DFT results

compound; symmetry; theory; result
NiPdF₆; R3̄, no. 148; r²SCAN+U; "mean Bader basin volume (Ni) 8.5 Å³; mean Bader basin volume (Pd) 10.4 Å³; mean Bader basin volume (F) 12.5 Å³"
MgFe₂P₂; I4/mmm, no. 139; r2SCAN; "interband ε2 (0.5 eV) 49; interband ε2 (0.75 eV) 32; interband ε2 (1 eV) 21; interband ε2 (1.25 eV) 17; interband ε2 (1.5 eV) 19; interband ε2 (2 eV) 15"